## YScBi₂O₈ [P2]
DFT-LDA results
remark: doubtful: it includes the strain energy of another functional's geometry
E_form: -2.35 eV/atom

## Ti₂ZrNi [P4/mmm]
r2SCAN meta-GGA results
cell volume per atom: 16.5 A^3/atom

## CdHg₂Te₃ [P3m1]
TM results
cell volume per atom: 34.7 A^3/atom

## La₂AsS [P4/mmm]
r2SCAN meta-GGA results
E_form: -2.18 eV/atom

## Sc₆WO₁₂ [R3̄], sheared by +1.8% between the [11̄00] and [0001] axes
SevenNet-0 (machine-learned potential) results
strain energy Es: 0.965 meV atom⁻¹
shear component of the stress tensor: 1.468 GPa

## NaRhF₆ [R3̄], ε_biax = -2.4% in the (0001) plane
HSE06 hybrid DFT results
magnetization M: 0.25 μB/atom

## Pt₄Rh₆LiAu [I4/mmm]
GGA-PBEsol results
D_calc: 15.64 g cm⁻³
mean nearest-neighbour (NN) spacing: 2.702 Å
lattice constant a: 3.834 Å
length of lattice vector c: 23.13 Å
Rh-site bond length averaged over the 12 nearest neighbours: 2.716 Å

## Rb₂ICl [Amm2]
HSE06 hybrid DFT results
theoretical bandgap: 4.87 eV

## KNa₂Au₃SbP [R3m]
HSE06 hybrid DFT results
cell volume per atom: 25.4 A^3/atom

## HfTiO₆ [Pm]
rVV10 results
remark: doubtful
mh* (harmonic average over directions): 6.075 mₑ

## Al2WO6 [P-31m], at 2.5 GPa
r2SCAN meta-GGA results
cell volume per atom: 9.2 A^3/atom

## SrMgAg₂ [R3̄m]
HISS results
DOS within ~0.2 eV of EF: 0.415 states/eV per atom
average vF: 8.780 10⁵ m/s